{"compound": "GaInN2 (010) surface", "space_group": "Pmc21", "system": "11.7 Å film", "method": "PBEsol", "average nearest-neighbor distance [Å]": 1.978, "geometric slab thickness excluding atomic radii [Å]": 9.585, "closest atom–atom distance [Å]": 1.932}